interface between Ca(111) and TaN-terminated Ta2N(10−11) by r2SCAN+rVV10 -> reversible work per unit area to separate the interface into two free surfaces 2.00 J/m2, work of adhesion W_ad (at most 2γ_metal) 1.12 J/m2, Young–Dupré contact angle 0 degrees, separation between the metal and substrate slabs 1.95 Å
LaAlO3(110) (Pm-3m)/GeTe(11-20) (R3m) stack by r2SCAN+rVV10 -> work per unit area to separate the interface into two free surfaces 0.529 J/m2, closest atomic contact across the interface 1.92 Å, potential step due to the interface dipole -0.805 eV
Al(110) (Fm-3m)/NdPdBi(110) (F-43m) stack by r2SCAN+rVV10 (remark: this method failed a lab check: work of separation) -> work per unit area to separate the interface into two free surfaces 1.90 J/m2
Na(110) (Im-3m)/Mo2N(101) (I41/amd) stack, lattice match 3 by r2SCAN+rVV10 -> work per unit area to separate the interface into two free surfaces 1.37 J/m2, closest atomic contact across the interface 2.31 Å, contact potential difference Φ(Na) − Φ(Mo2N) -1.01 eV
Al(100) (Fm-3m)/NaO(10-10) (P-62m) stack by r2SCAN+rVV10 (remark: this method failed a lab check: work of separation) -> work per unit area to separate the interface into two free surfaces 4.15 J/m2
ZrCoBi(110) (F-43m)/In4Te3(010) (Pnnm) stack by r2SCAN+rVV10 -> work per unit area to separate the interface into two free surfaces 1.36 J/m2, closest atomic contact across the interface 2.49 Å, potential step due to the interface dipole -0.284 eV
CaGa4O7(100) (C2/c)/MoS2(0001) (P63/mmc) stack by r2SCAN+rVV10 -> work per unit area to separate the interface into two free surfaces 0.571 J/m2, closest atomic contact across the interface 2.61 Å, potential step due to the interface dipole 1.30 eV
Fm-3m SrSe(100) on R-3m YOF(0001) by r2SCAN+rVV10 -> work per unit area to separate the interface into two free surfaces 0.415 J/m2, closest atomic contact across the interface 2.52 Å, potential step due to the interface dipole 0.191 eV